Calculated properties

formula  symmetry  case  theory  remark  result
ScGe$_{2}$  Cmcm  (001) plane strained biaxially by +2%  HSE12s  -  density of states within about 0.2 eV of the Fermi energy 0.386 states/eV per atom; strain energy 7.434 meV atom⁻¹; avg. in-plane stress (+ = tension) 3.101 GPa
Sn$_{3}$NiBa  I4mm  (001) plane strained biaxially by -1%  r²SCAN  -  density of states within about 0.2 eV of the Fermi energy 0.342 states/eV per atom; strain energy 1.967 meV atom⁻¹; avg. in-plane stress (+ = tension) -1.287 GPa
BaScCu2Ge2  P-3m1  on the lattice of BaYCu2Ge2  GGA-PBEsol  -  density of states within about 0.2 eV of the Fermi energy 0.436 states/eV per atom; isotropically averaged Drude plasma energy 3.141 eV; Drude plasma frequency for light polarized in the basal plane 3.440 eV; bare c-axis plasma frequency ω$_{p}$,c 2.435 eV; ⟨ρλ⟩ (orientational average) 23.25 10⁻¹⁶ Ω m²; ρλ figure of merit for basal-plane transport 20.54 10⁻¹⁶ Ω m²
Ni$_{3}$S$_{2}$  R32  -  r²SCAN  -  density of states within about 0.2 eV of the Fermi energy 0.394 states/eV per atom
AuFeSr$_{2}$O$_{6}$  R-3  -  r2SCAN+SOC  not the ground state  density of states within about 0.2 eV of the Fermi energy 0.203 states/eV per atom; largest local magnetic moment (spin contribution) 3.252 μ_B; magnitude of the largest atomic orbital magnetic moment 0.062 μ_B
V$_{3}$TaP$_{2}$  I4mm  -  MS-B86bl  -  density of states within about 0.2 eV of the Fermi energy 0.682 states/eV per atom
Al$_{3}$Zn$_{2}$Mg  Cmmm  -  r²SCAN  -  density of states within about 0.2 eV of the Fermi energy 0.334 states/eV per atom; isotropic shear modulus μ (Hill approximation) 36.06 GPa; VRH Young's modulus 93.54 GPa; Poisson's ratio ν$_{H}$ in the Hill approximation 0.297; polycrystalline longitudinal elastic wave velocity v$_{l}$ 5.591 km/s; S-wave velocity of the polycrystalline material 3.005 km/s
GaVTa  Imma  biaxially strained by +1% in the (100) plane, cell otherwise fixed  HSE12s  -  density of states within about 0.2 eV of the Fermi energy 0.519 states/eV per atom; strain energy 4.534 meV atom⁻¹; avg. in-plane stress (+ = tension) 4.700 GPa
Ag$_{2}$Au$_{2}$ZrScMg$_{2}$  P-4m2  -  r²SCAN  -  density of states within about 0.2 eV of the Fermi energy 0.552 states/eV per atom
Ru$_{3}$Ta$_{2}$Y  P4/mmm  -  optB88-vdW  -  density of states within about 0.2 eV of the Fermi energy 0.729 states/eV per atom
Pd$_{2}$Zr  Fddd  -  HSE  -  density of states within about 0.2 eV of the Fermi energy 0.203 states/eV per atom
ZnHgYLa  F-43m  -  r²SCAN  -  density of states within about 0.2 eV of the Fermi energy 1.133 states/eV per atom; Fermi velocity averaged over the Fermi surface 2.618 10⁵ m/s
Y2Au2In  Cmmm  -  rev-vdW-DF2  -  density of states within about 0.2 eV of the Fermi energy 0.655 states/eV per atom
Ta6PtAg  Pm-3  -  optB88-vdW  doubtful: the average over energy may be far from the value at the Fermi level itself, and can even change the other way  density of states within about 0.2 eV of the Fermi energy 1.149 states/eV per atom
AlNiRuNb  I-4m2  -  r²SCAN  -  density of states within about 0.2 eV of the Fermi energy 0.608 states/eV per atom; Fermi velocity averaged over the Fermi surface 2.451 10⁵ m/s
Al$_{4}$AsS$_{3}$  I4/mmm  +3.6% uniaxial deformation along [001]  rVV10  -  density of states within about 0.2 eV of the Fermi energy 0.318 states/eV per atom
Al$_{4}$Pd$_{3}$Fe  P4/mmm  -  SCAN  -  density of states within about 0.2 eV of the Fermi energy 0.324 states/eV per atom
Ge$_{2}$Te$_{3}$  R-3m  -  rev-vdW-DF2  -  density of states within about 0.2 eV of the Fermi energy 0.607 states/eV per atom
TaAu  P4/nmm  -  AM05  -  density of states within about 0.2 eV of the Fermi energy 1.021 states/eV per atom; Fermi velocity averaged over the Fermi surface 2.870 10⁵ m/s
Mg4RhCu  I422  -  HSE  -  density of states within about 0.2 eV of the Fermi energy 0.172 states/eV per atom; isotropic shear modulus μ (Hill approximation) 36.44 GPa; VRH Young's modulus 91.72 GPa; elastic stiffness c11 99.76 GPa; elastic stiffness c12 56.80 GPa; elastic stiffness c13 34.19 GPa
hexagonal Pd$_{2}$Ge  -  [0001]–[11-20] shear strain: +3.6%  HSE  -  density of states within about 0.2 eV of the Fermi energy 0.188 states/eV per atom; strain energy 5.471 meV atom⁻¹; shear stress σ$_{s}$ 3.250 GPa
NiHf$_{5}$  P4/mmm  keeping the Hf$_{5}$Pd lattice  r²SCAN  -  density of states within about 0.2 eV of the Fermi energy 1.011 states/eV per atom
Au$_{4}$Sc  I4/m  +0.8% uniaxial deformation along [110]  LDA  -  density of states within about 0.2 eV of the Fermi energy 0.287 states/eV per atom
V4MoAl  P4/mmm  -  HISS  -  density of states within about 0.2 eV of the Fermi energy 0.536 states/eV per atom; elastic stiffness c11 329.9 GPa; elastic stiffness c12 149.1 GPa; elastic stiffness c13 136.7 GPa; elastic stiffness c33 324.8 GPa; elastic stiffness c44 -36.32 GPa